Computed values

We ran PBEsol on O₂Sc₅ [C2/m, #12] and found that its heat of formation is -1.75 eV atom⁻¹.
When Au₂Ge₃La₂ [Cmcm, #63] is calculated with r2SCAN, the heat of formation is -0.78 eV atom⁻¹.
We ran r2SCAN+rVV10 on O₆RbSe₂Y [Pnma, #62] and found that its heat of formation is -1.98 eV atom⁻¹.
When Al₂C₂NbTi₃ [P3m1, #156] is calculated with r2SCAN, the heat of formation is -0.76 eV atom⁻¹.
When Y2CuAl3 [R-3m] is calculated with r2SCAN, the heat of formation is -0.51 eV atom⁻¹.
We ran r2SCAN on Y3GaO6 [Cmc21] and found that its heat of formation is -3.45 eV atom⁻¹.
We ran r2SCAN+D4 on Te₃Y₂ [R3̄m, #166] and found that its heat of formation is -1.62 eV atom⁻¹.
We ran r2SCAN on La2(CN2)3 [C2/m] and found that its heat of formation is -0.92 eV atom⁻¹. As measured, La2(CN2)3 (phase not stated) has a formation enthalpy of -229 kcal/mol, or -0.903 eV/atom (298 K).
When FeSbTe [P2₁/c, #14] is calculated with r2SCAN, the heat of formation is -0.01 eV atom⁻¹.
When Pd3Pt4Al [I4/mmm] is calculated with r2SCAN, the heat of formation is -0.38 eV atom⁻¹.
We ran r2SCAN on Ir₂Si [Pnma, #62] and found that its heat of formation is -0.49 eV atom⁻¹.
When Ba₆P₃Sb [I4̄2d, #122] is calculated with r2SCAN, the heat of formation is -1.23 eV atom⁻¹.